Calculated properties

Within r²SCAN, Hf0.5Zr0.5O2 (polar orthorhombic Pca2₁) doped with Er on 12.5% of the cation sublattice and charge-balanced by vacancies on 3.12% of O sites (stress-free, one quasi-random Hf14Zr14Er4O62 cell, single domain, axis 1 the long one and 3 along the polarization as counted from fluorite) (remark: not checked against measurements; functionals disagree widely) is found to have a piezoelectric constant e33 of -0.54 C/m².

Within ωB97M-V//ωB97X-D3(BJ), the EI fragmentation GaCl(NH2) + e⁻ → [NH2]⁺ + GaCl + 2e⁻ (gas phase) (remark: not checked against measurements) is found to have a thermochemical threshold energy at 0 K of 12.40 eV.

tetragonal (P42/nmc) HfO2 with uncompensated O vacancies on 1.56% of the O sites (clamped to the polar phase's (001) plane at -2% biaxial strain, in its own lowest orientation, Hf32O63 cell) was studied in r2SCAN+rVV10, where its mean Bader charge of Hf equals 2.70 e and its mean Bader charge of O equals -1.37 e.

gaseous TiCl(OEt)⁻ (doublet, anion of: chloro(ethoxo)titanium) was studied in ωB97X-D3(BJ), where its Hirshfeld charge on the Ti atom equals -0.19 e, its Hirshfeld charge on the Cl atom equals -0.41 e, its Hirshfeld charge on the ethoxo ligand equals -0.39 e, its Hirshfeld spin population on the Ti atom equals 1.02, its Hirshfeld spin population on the Cl atom equals 0.00 and its Hirshfeld spin population on the ethoxo ligand equals -0.01.

Within HISS, amorphous gallium zinc oxide (Ga:Zn = 1:1 in atomic ratio) with interstitial hydrogen (162-atom sample no. 4, Fermi level at the conduction band minimum, against ½H2) (remark: a learned potential made the glass; not checked against measurements; includes a lasting rearrangement of the glass) is found to have a formation energy at the most stable site (charge -1, as a hydroxyl beside two trapped electrons) of -0.13 eV.

Within HSE06, an arsenic interstitial defect in corundum-type gallium oxide (remark: a lower state may be missing; the guest may have taken a host atom's site; an unsure finite-size correction; the host's gap may be too narrow; this method missed its lab check) is found to have a transition level above valence band (+5/+3) of 2.22 eV and a transition level below conduction band (+5/+3) of 2.42 eV.

Within rev-vdW-DF2, the reaction Al(CH3CH(CH2)CH3)2(CH3CH(CH3)O)* → Al(CH3CH(CH2)CH3)2* + CH3CH(CH3)O* on Al-terminated Al3Ti(110) is found to have a Al-O distance in the transition state (breaking bond) of 3.14 Å, a magnitude of the transition state's imaginary frequency (rigid slab) of 91 cm-1, a net Bader charge on the adsorbate in the transition state of -1.35 e and a zero-point correction to the forward barrier of -0.02 eV.

a Si dangling bond (Si₂Ge back-bonds) near the interface of HfO2/SiO2 with Si0.75Ge0.25(001) strained to the Si lattice (0.4 Å into the Si0.75Ge0.25 from interface 1, the upper (001) face of Si0.75Ge0.25 against SiO2, total charge +1, reaction: Si-H + H in a bond of the channel → bare Si + H2) was studied in HISS (remark: one path at one site in one model; the same calculation in HSE06 missed its lab check), where its energy of the transition state relative to the neutral dangling bond alone, H2 in the gas and a hole at the valence edge of Si0.75Ge0.25 equals 0.58 eV and its energy of the final state relative to the neutral dangling bond alone, H2 in the gas and a hole at the valence edge of Si0.75Ge0.25 equals -0.01 eV.

Within scalar-relativistic CCSD(T), an isolated neutral P–I atom pair (lowest electronic state found, relative to the separate atoms) (remark: not checked against measurements) is found to have an interaction energy (1 Å apart) of 145.0 eV, an interaction energy (1.1 Å apart) of 99.81 eV, an interaction energy (1.2 Å apart) of 68.82 eV, an interaction energy (1.3 Å apart) of 46.75 eV, an interaction energy (1.4 Å apart) of 30.94 eV and an interaction energy (1.5 Å apart) of 19.78 eV.

The reaction AcOH → OAc* + H* (by O-H scission; AcOH = acetic acid) on OH-covered Cu2O(100) (5.6 bridging OH per nm²), a model for native Cu oxide (1.43 nm² cell) was studied in r2SCAN+rVV10, where its length of the new H-O bond in the product equals 1.10 Å and its length of the new O-Cu bond in the product equals 1.88 Å.

Within CCSD(T)//ωB97X-D3(BJ), the gas-phase dissociation BMe2(SiCl3) → BMe(SiCl3) + CH3 (remark: not checked against measurements) is found to have a bond dissociation energy at 0 K of 4.34 eV.

Si–Si bond rupture in aqueous medium with H3PO4 as the etching species (silicon represented by the cluster SiH2(SiH3)–SiH3) (3 further explicit waters, etchant at 1 mol/L, direct path with no adduct) was studied in ωB97M-V/C-PCM//B3LYP-D4 (remark: this method missed its lab check), where its Gibbs energy of the reactant complex relative to the separated reactants (25 °C) equals 37.5 kJ/mol, its Gibbs energy of the transition state relative to the separated reactants (Si-O forms, Si-Si breaks and 2 H transfers, 25 °C) equals 138.4 kJ/mol and its Gibbs energy of the product complex relative to the separated reactants (25 °C) equals -45.1 kJ/mol.

Cl adatom on clean Re(0001) (coverage 0.95 per nm²) was studied in rev-vdW-DF2, where its shortest bond from adsorbate Cl to surface Re equals 2.51 Å.

Within LC-ωPBE-D3(BJ)/SMD//B3LYP-D4, the aqueous cleavage of the Si-N bond of Si(SiH3)(NH2)2-NHSiH3 (a cluster model of silicon-rich nitride) by H3PO4 (3 further explicit waters, etchant at 1 mol/L, associative path) (remark: this method missed its lab check) is found to have a Gibbs energy of the product complex relative to the separated reactants (25 °C) of -40.3 kJ/mol.

the gas-phase ion-pair formation e⁻ + SiHMeCl → SiHCl⁻ + CH3⁺ + e⁻ was studied in ωB97M-V//ωB97X-D3(BJ) (remark: not checked against measurements), where its thermochemical threshold energy at 0 K equals 11.04 eV.

Within r²SCAN, interstitial O in amorphous In-Ga-Zn oxide (In:Ga:Zn = 4:2:3) (charge -2, as an oxide ion, with O bonded to Ga at 1.81 Å, Zn at 1.90 Å, In at 2.12 Å) (remark: a learned potential made the glass) is found to have a highest harmonic wavenumber of the defect's atoms, with the host held of 644 cm-1 and a Bader charge of that O of -1.28 e.

A surface Mo atom (bonded to 10 Mo, and to I of the adsorbate; level with the adsorbate-free surface's top heavy atom; one of 6 alike) beside reacted SiH2I2 (split into Si (on Mo), 2 × H (on Mo) and 2 × I (on Mo)) on clean Mo(110) (coverage 0.89 per nm²) was studied in r2SCAN ΔSCF on r2SCAN+rVV10 geometries (remark: its lab check passed, but had no case like this; other products may be lower), where its core-level Mo 3d5/2 binding energy (from the Fermi level, calibrated to one measured line) equals 227.65 eV, its core-level Mo 3d5/2 binding-energy shift (relative to the substrate's own line) equals -0.25 eV, its initial-state part of the Mo 3d5/2 shift (relative to the substrate's own line) equals -0.12 eV and its final-state (screening) part of the Mo 3d5/2 shift (relative to the substrate's own line) equals -0.13 eV.

Within harmonic transition-state theory on optB88-vdW//rev-vdW-DF2, HCOOH* dissociation into HCO* and OH* on Rh(111) with 3.0 preadsorbed CH2CHCH2 per nm² (1.01 nm² cell) (remark: the same calculation in rev-vdW-DF2 missed its lab check on clean surfaces' barriers) is found to have a log10 of the forward rate constant in s⁻¹ (200 °C) of 10.1, a log10 of the forward rate constant in s⁻¹ (300 °C) of 10.5, a log10 of the forward rate constant in s⁻¹ (400 °C) of 10.7 and a log10 of the backward rate constant in s⁻¹ (300 °C, per site at unit coverages) of 8.8.

Within r2SCAN-D4//ωB97X-D3(BJ), gaseous Ge(SiMe3)Cl3 (name: trichloro(trimethylsilyl)germane) (remark: not checked against measurements) is found to have an adiabatic ionization energy of 8.88 eV, an adiabatic electron affinity of 1.31 eV and an anion vertical detachment energy of 2.99 eV.

Within LAK on r2SCAN geometries, a Zn atom (bonded to 4 O; 3.54 Å from the defect) at an O vacancy holding one H (charge +1; as H on metal; the missing O was bonded to 1 Ga and 3 Zn; nearest metals Zn at 1.5 Å, Zn at 2.1 Å, Zn at 2.1 Å, Ga at 2.4 Å and Zn at 3.4 Å) in amorphous Ga-Zn oxide (Ga:Zn = 1:5) (remark: such values missed their lab check; a learned potential made the glass) is found to have a quadrupole coupling C_Q of ⁶⁷Zn of 20.7 MHz.

Within r²SCAN, an In atom (neighbours O at 2.11, 2.15, 2.19, 2.23, 2.25 and 2.49 Å; nearest metal Ga at 3.20 Å; 4.5 Å from the defect) at an O vacancy holding one H (charge 0; as H on metal; the missing O was bonded to 1 In, 1 Ga and 1 Zn; nearest metals Ga at 1.8 Å, In at 2.1 Å, Zn at 2.5 Å, Ga at 2.9 Å and Zn at 3.1 Å) in amorphous In-Ga-Zn oxide (In:Ga:Zn = 1:2:1) (remark: not checked against measurements; a learned potential made the glass; it may ionize in a larger cell; this method's Ga and In couplings were 30 to 70% too small in two measured radicals; the isotropic part lacks core polarization; this form is never the stable one in HSE06) is found to have an isotropic ¹¹⁵In hyperfine coupling of 244 MHz, a principal ¹¹⁵In hyperfine value (smallest in size) of 241 MHz, a principal ¹¹⁵In hyperfine value (middle in size) of 241 MHz and a principal ¹¹⁵In hyperfine value (largest in size) of 252 MHz.

Within r2SCAN + spin-orbit coupling + Boltzmann transport with a constant relaxation time, Ru2Lu3Ge3 in Cmcm, orthorhombic (r2SCAN structure, axes a < b < c) (remark: the same calculation in r2SCAN missed its lab check on Hall coefficients for a constant mean free path; so anisotropic that a polycrystal's value can lie far from the mean) is found to have an ordinary weak-field Hall coefficient at 295 K (negative if electron-like) (field along a) of 12.1 ×10⁻¹⁰ m³/C, an ordinary weak-field Hall coefficient at 295 K (negative if electron-like) (field along b) of 11.2 ×10⁻¹⁰ m³/C, an ordinary weak-field Hall coefficient at 295 K (negative if electron-like) (field along c) of 9.16 ×10⁻¹⁰ m³/C and an ordinary weak-field Hall coefficient at 295 K (negative if electron-like) (averaged over directions) of 10.8 ×10⁻¹⁰ m³/C.

The etch step (*O)3SiF + HF(g) → (*O)2SiF2 + *OH (HF breaking the Si-O back bond, with a neighbouring group of the surface as the proton's relay) on OH-terminated a-SiO2, 4.1 OH/nm² (at a site where one Si atom starts bonded to F at 1.59, O at 1.60, O at 1.63, O at 1.63 Å, 1.45 nm² cell) was studied in RPBE//r2SCAN+rVV10 (remark: r2SCAN+rVV10 missed its lab check on barriers; one patch of a glass that a learned potential made; one site of one small amorphous model; the reference surface relaxed to a lower form; the surface is metastable, as it has a lower form), where its activation barrier (from the adsorbed state) equals 1.88 eV, its transition-state energy (relative to the separated reactants) equals 1.59 eV and its reverse barrier equals 2.79 eV.

Within PBEsol on r2SCAN geometries, Rh on W's site in amorphous W36Si14N50 (mean over sites) (remark: not checked against measurements; a learned potential made the glass; some hops don't start from their lowest state; other atoms move most in some hops; some hops differ from the host atom's; only 2 sites gave a value; sites were chosen for an easy hop of the host's atom) is found to have an activation energy of the vacancy hop relative to W's own (barrier difference less binding) of -0.47 eV.

Within ωB97M-V/SMD//B3LYP-D4 with 12 explicit outer waters plus a DLPNO-CCSD(T) correction found without them, the protolytic equilibrium [ZrCl2(OH)2(H2O)2] ⇌ [ZrCl2(OH)3(H2O)]⁻ + H⁺ in aqueous medium (remark: the same calculation in ωB97M-V/SMD missed its lab check; the method's mean absolute error on like measurements is 1.9 log units) is found to have a pKa at 25 °C of 4.1.

Within transition-state theory on optB88-vdW//r2SCAN+rVV10, the reaction BuCCH → C6H9* + H* (by C-H scission; BuCCH = 1-hexyne) on clean W(110) (1.13 nm² cell, gas at 10 Pa) (remark: r2SCAN+rVV10 missed its lab check on sticking probabilities; assumes that the H is carried off) is found to have a log10 of the net rate per site in s⁻¹, ignoring competing reactions (150 °C) of 1.3, a log10 of the net rate per site in s⁻¹, ignoring competing reactions (250 °C) of 3.6, a log10 of the net rate per site in s⁻¹, ignoring competing reactions (350 °C) of 4.3 and a log10 of the net rate per site in s⁻¹, ignoring competing reactions (450 °C) of 4.3.

the transition state of the gas-phase protolysis Ru(EtCp)2 + N2H4 → Ru(NH2NH)(EtCp) + EtCpH (singlet path; EtCpH: 1-ethylcyclopentadiene) was studied in ωB97X-D3(BJ), where its magnitude of the imaginary frequency equals 1559 cm-1 and its total Hirshfeld charge on the first reactant's atoms equals -0.15 e.

an isolated neutral Al–Pb atom pair (lowest electronic state found, classical scattering by the repulsive part of the potential, by centre-of-mass energy) was studied in scalar-relativistic Hartree-Fock (remark: not checked against measurements), where its momentum-transfer cross section (at 100 eV) equals 4.24 Å², its momentum-transfer cross section (at 300 eV) equals 2.59 Å², its momentum-transfer cross section (at 1000 eV) equals 1.34 Å² and its momentum-transfer cross section (at 3000 eV) equals 0.669 Å².

Within LDA, perovskite (SrTiO3)_8 containing 1 Ti-site Al and 1 O-site F (lowest arrangement found, stress-free, space group P1, pseudocubic axes a ≤ b ≤ c, single domain at 0 K and fixed strain) (remark: the same calculation in r2SCAN+rVV10 missed its lab check; the cell is polar, so this may be a frozen ferroelectric's response; omits the quantum motion that keeps real SrTiO3 non-polar) is found to have a mean static permittivity of 152, a static permittivity along a of 149, a static permittivity along b of 144 and a static permittivity along c of 164.

an isolated neutral I–Ba atom pair (lowest electronic state found, relative to the separate atoms) was studied in scalar-relativistic CCSD(T) (remark: not checked against measurements; less sure, as one determinant describes the pair poorly), where its interaction energy (0.8 Å apart) equals 820.5 eV.

Within r²SCAN, MgO in Fm-3m (in shear on (111) along [-1-12], other stresses relaxed) is found to have a distance between the Mg-O neighbours that the load stretches most (at 0% shear strain) of 2.098 Å, a distance between the Mg-O neighbours that the load stretches most (at 1.4% shear strain) of 2.113 Å, a distance between the Mg-O neighbours that the load stretches most (at 3.5% shear strain) of 2.138 Å, a distance between the Mg-O neighbours that the load stretches most (at 7% shear strain) of 2.181 Å, a distance between the Mg-O neighbours that the load stretches most (at 10.5% shear strain) of 2.227 Å and a distance between the Mg-O neighbours that the load stretches most (at 14% shear strain) of 2.276 Å.

An O atom (bonded to 1 In and 3 Zn at 1.94 to 2.28 Å) in amorphous 1:1:2 indium-gallium-zinc oxide (defect-free, quenched sample 6) was studied in HSE06 on r2SCAN geometries (remark: such values missed their lab check; a learned potential made the glass), where its quadrupole coupling C_Q of ¹⁷O equals -2.95 MHz.